Computed values

compound, case, theory, remark, result
bare AlN(10-10), "surface Al atom (bonded to 3 N, and to N of the adsorbate; level with the adsorbate-free surface's top heavy atom) beside intact adsorbed Hf(NEtMe)4, coverage 0.59 per nm²", r2SCAN ΔSCF on r2SCAN+rVV10 geometries, "its lab check passed, but had no case like this; partly dissociated, with a bond stretched by over 18%; at best metastable, as a reacted form is lower", aluminum 2p3/2 core-electron binding energy shift (ΔCEBE) from the same level in the substrate 0.51 eV; initial-state component of the Al 2p3/2 binding energy shift with respect to the substrate line 0.48 eV; final-state relaxation term in BE(Al 2p3/2) − BE(substrate Al 2p3/2) 0.03 eV
clean amorphous Al₂O₃, "surface Al atom (bonded to 3 O, and to O of the adsorbate; 0.1 Å below the adsorbate-free surface's top heavy atom) beside reacted acetic acid (split into C2H3O2 (on Al) and H (on O)), surface coverage 0.90 nm⁻²", PBEsol ΔSCF on r2SCAN+rVV10 geometries, "one small patch, and a learned potential made the glass; other products may be lower", aluminum 2p3/2 core-electron binding energy shift (ΔCEBE) from the same level in the substrate -0.13 eV